Computed values

| crystal | case | theory | remark | result |
|---|---|---|---|---|
| the aqueous cleavage of the Ga-N bond of Ga(OH)2(H2O)-NHGa(OH)2(H2O) (a cluster model of GaN) by acetic acid | 3 further explicit waters, etchant at 1 mol/L, a path on which the metal first binds the new group | LC-ωPBE-D3(BJ)/SMD//B3LYP-D4 | this method missed its lab check; the change with temperature is unreliable; the metal has fewer neighbors than in many solids, so may react far more easily than its film; the metal may hold too few waters; ωB97M-V's barriers on metals are below measured ones; forms with a further bridge, which can be much lower, were left out | per-bond log10 TST rate (rate in s⁻¹) for 1 M etchant at T = 80 °C 5.0 |
| aqueous cleavage of the B-O bond of [BF3-OH]⁻ by HF with H3O⁺ | 3 extra explicit H2O, [preassociated etchant] = 1 M, direct route, no adduct | LC-ωPBE-D3(BJ)/SMD//B3LYP-D4 | this method missed its lab check; the change with temperature is unreliable | log10(k_Eyring/s⁻¹) per bond at 80 °C with 1 mol/L pre-associated etchant -2.0 |